Computed values

formula & case & theory & remark & avg. bond length (stretching bonds) [Å] \\
\hline
amorphous SiO2 with 4.1 OH/nm² & band of the Si-O stretch of OH bonded to Si (the lower in wavenumber of 2 such; one mode per cell) at the reacting site before the step O-H* + O-Si(nPr)Cl2* → (O)2Si(nPr)Cl* + HCl (earlier: Si(nPr)Cl3 binds at O-H and loses Cl as HCl), supercell cross-section 1.5 nm² & rev-vdW-DF2 & one small patch, and a learned potential made the glass & 1.643 \\